With DFT-r2SCAN, we obtain for RbLuBeF6 (P21/m) a vibrational free energy (50 K) of 57 meV/atom, a vibrational free energy (100 K) of 54 meV/atom, a vibrational free energy (200 K) of 41 meV/atom, a vibrational free energy (298 K) of 20 meV/atom, a vibrational free energy (600 K) of -84 meV/atom and a vibrational free energy (1000 K) of -278 meV/atom.
With DFT-r2SCAN, we obtain for Ba4ZrO6 (#167) (T = 300 K) a median free path (heat carriers) of 13 nm, a median speed (heat carriers) of 2.2 km/s and a median lifetime (heat carriers) of 6.3 ps.